- Ag3MoO3F3 in R3, electron carriers: HSE06+SOC Seebeck coefficient at 900 K (doping 1e+18 per cm³) -711 μV/K, Seebeck coefficient at 900 K (doping 1e+19 per cm³) -513 μV/K, Seebeck coefficient at 900 K (doping 1e+20 per cm³) -315 μV/K, Seebeck coefficient at 900 K (doping 1e+21 per cm³) -120 μV/K
- Ca4Al2Si2O11 in C2, holes: HSE06+SOC Seebeck coefficient at 900 K (doping 1e+18 per cm³) 846 μV/K, Seebeck coefficient at 900 K (doping 1e+19 per cm³) 648 μV/K, Seebeck coefficient at 900 K (doping 1e+20 per cm³) 449 μV/K, Seebeck coefficient at 900 K (doping 1e+21 per cm³) 248 μV/K
- V2O5 in Fdd2: DFT-HSE06 electronic permittivity 2.92, refractive index 1.71, birefringence 0.253, reflectance below the gap 0.069, electronic polarisability 13.1 Å³ per formula unit [measured: V2O5 (Pmmn): electronic permittivity = 4, refractive index = 2.42]
- In2Sn2O7 in Fd-3m: DFT-r2SCAN formation energy -1.8 eV/atom
- Ir3Ge7 in Im-3m: DFT-r2SCAN mean phonon frequency 169 cm-1, Debye temperature of the mean phonon frequency 324 K, widest phonon gap 0 cm-1, zero point energy 31.4 meV/atom, isochoric specific heat at 298 K 0.216 J/(g K)
- Ag4HgGe2S7 in Cc, electron carriers: HSE06+SOC Seebeck coefficient at 900 K (doping 1e+18 per cm³) -433 μV/K, Seebeck coefficient at 900 K (doping 1e+19 per cm³) -242 μV/K, Seebeck coefficient at 900 K (doping 1e+20 per cm³) -89 μV/K
- NaCrF6 in Pnma: r2SCAN+U volume 13 Å³/atom
- Pr2O2S in P-3m1, 300 K: DFT-r2SCAN lattice thermal conductivity 14 W/(m K), isotopically pure lattice thermal conductivity 14 W/(m K), lattice thermal conductivity in 100 nm grains 7.6 W/(m K), lattice thermal diffusivity 7.5 mm²/s, isochoric heat capacity 1.87 MJ/(m³ K), heat capacity weighted anharmonic linewidth percent of frequency 1.2
- AlTeS3 in P21/c: r2SCAN+rVV10 mean on site force constant (Al) 211 N/m, mean on site force constant (Te) 146 N/m, mean on site force constant (S) 134 N/m
- Fe3OF5 in C2/m, 300 K: r2SCAN+U lattice thermal conductivity 6.5 W/(m K), isotopically pure lattice thermal conductivity 6.5 W/(m K), lattice thermal conductivity in 100 nm grains 5.1 W/(m K), lattice thermal diffusivity 2.2 mm²/s, isochoric heat capacity 2.96 MJ/(m³ K), heat capacity weighted anharmonic linewidth percent of frequency 2.4
- Cs2PSe5 in P-1, electron carriers: HSE06+SOC Seebeck coefficient at 900 K (doping 1e+18 per cm³) -672 μV/K, Seebeck coefficient at 900 K (doping 1e+19 per cm³) -474 μV/K, Seebeck coefficient at 900 K (doping 1e+20 per cm³) -276 μV/K, Seebeck coefficient at 900 K (doping 1e+21 per cm³) -76 μV/K
- Ga2P3O9F3 in P63/m: DFT-r2SCAN highest polar longitudinal frequency 1322 cm-1
- C5H6O4 in P-1: r2SCAN+rVV10 (remark: without LO-TO splitting) highest zone-center phonon 3179 cm-1
- skutterudite CeOs4P12, 300 K: DFT-r2SCAN frequency below which heat is carried in 100 nm grains (50%) 111 cm-1, frequency below which heat is carried in 100 nm grains (90%) 262 cm-1
- Ga2SeS in P-3m1: r2SCAN+rVV10 rms displacement along one axis at 0 K (Ga) 0.045 Å, rms displacement along one axis at 0 K (Se) 0.044 Å, rms displacement along one axis at 0 K (S) 0.052 Å
- Ta2NiS5 in Cmcm, electrons: HSE06+SOC Seebeck coefficient at 600 K (doping 1e+18 per cm³) -46 μV/K, Seebeck coefficient at 600 K (doping 1e+19 per cm³) -420 μV/K, Seebeck coefficient at 600 K (doping 1e+20 per cm³) -286 μV/K, Seebeck coefficient at 600 K (doping 1e+21 per cm³) -87 μV/K
- GdNbO4 in C2/c: DFT-r2SCAN percent change of axes for 1 percent of volume (a) 0.42, percent change of axes for 1 percent of volume (b) 0.45, percent change of axes for 1 percent of volume (c) 0.33
- Ca4Al6O13 in I-43m: DFT-r2SCAN (remark: signs depend on the cell's orientation) electrons' part of the Pockels coefficient (r41) 0.15 pm/V
- horváthite-(Y) (NaY(CO3)F2): DFT-r2SCAN mean phonon frequency (Na) 185 cm-1, mean phonon frequency (Y) 198 cm-1, mean phonon frequency (C) 1018 cm-1, mean phonon frequency (O) 497 cm-1, mean phonon frequency (F) 280 cm-1
- Ca3UO6 in R-3, electron carriers: r2SCAN+SOC (remark: The electrons are so heavy that they may hop rather than move in bands, which the calculation assumes) Seebeck coefficient at 300 K (doping 1e+18 per cm³) -805 μV/K, Seebeck coefficient at 300 K (doping 1e+19 per cm³) -607 μV/K, Seebeck coefficient at 300 K (doping 1e+20 per cm³) -408 μV/K, Seebeck coefficient at 300 K (doping 1e+21 per cm³) -204 μV/K
- ZnMnIrO6 in P-31c: r2SCAN+U (remark: without LO-TO splitting) highest zone-center phonon 712 cm-1
- TiRuGe in Ima2: HSE06+SOC undoped Seebeck coefficient (a, 300 K) 2 μV/K, undoped Seebeck coefficient (a, 600 K) -4 μV/K, undoped Seebeck coefficient (a, 900 K) -16 μV/K, undoped Seebeck coefficient (b, 300 K) 1 μV/K, undoped Seebeck coefficient (b, 600 K) -1 μV/K, undoped Seebeck coefficient (b, 900 K) -4 μV/K
- Sb3SeS3 in P-1: HSE06+SOC undoped conductivity over relaxation time (third, 300 K) 11 ×10¹⁸ per Ω m s, undoped conductivity over relaxation time (third, 600 K) 11 ×10¹⁸ per Ω m s, undoped conductivity over relaxation time (third, 900 K) 11 ×10¹⁸ per Ω m s
- Ba(OH)Br in Pnma: DFT-r2SCAN rms displacement along one axis at 298 K (Ba) 0.139 Å, rms displacement along one axis at 298 K (O) 0.142 Å, rms displacement along one axis at 298 K (H) 0.252 Å, rms displacement along one axis at 298 K (Br) 0.150 Å